compound & system & theory & remark & net number of Mo atoms deposited per unit area per cycle at 200 °C [atoms/nm²] & net number of Mo atoms deposited per unit area per cycle at 300 °C [atoms/nm²] \\
\hline
molybdenum thermal ALD on the Mo(110) surface by alternating MoO$_2$I$_2$ and Zn(C$_2$H$_5$)$_2$ pulses & doses: 10 Pa for 2 s then 100 Pa for 10 s, with 5 s purges & a mean-field microkinetic model on optB88-vdW//rev-vdW-DF2 (worse than guessing on published processes) & this model missed its lab check; saturation is unsure, as dense layers rebuild the surface; no growth of Mo, with solid C favoured; that may be false, as this functional puts deposition too far uphill & 0.00 & 0.00 \\